First-principles data

Mn4Co4Ni4GeSi3 (P4mm) by r²SCAN -> shear modulus G 89 GPa, Young's modulus 234 GPa
Sr32O31 (P2/m) by r²SCAN -> shear modulus G 53 GPa, Young's modulus 133 GPa
Hg(HF2)F·H2O (P21/m) by r2SCAN+rVV10 -> shear modulus G 12 GPa, Young's modulus 33 GPa
LiGeVO4 (Imma) by r2SCAN+U -> shear modulus G 82 GPa, Young's modulus 212 GPa
Ta3Os (Pm-3n) by r²SCAN -> shear modulus G 118 GPa, Young's modulus 307 GPa
LuZrCo₂Si₂ (P2₁/m, no. 11) by GGA-PBEsol -> shear modulus G 84 GPa, Young's modulus 214 GPa
Fe₇Au (P4/mmm, no. 123) by r²SCAN -> shear modulus G 34 GPa, Young's modulus 96 GPa
Y₆PtTe₅ (P-3m1, no. 164) by r2SCAN+D4 -> shear modulus G 30 GPa, Young's modulus 77 GPa
LaAlTe (Cmcm) by r2SCAN+rVV10 -> shear modulus G 31 GPa, Young's modulus 76 GPa
TiTaN3 (Cmcm) by GGA-PBEsol -> shear modulus G 147 GPa, Young's modulus 377 GPa
Ba₃O(TeO₃)₂ (C2/c, no. 15) by r²SCAN -> shear modulus G 14 GPa, Young's modulus 38 GPa
Hf4Zr2N5 (C2/m) by GGA-PBEsol -> shear modulus G 134 GPa, Young's modulus 340 GPa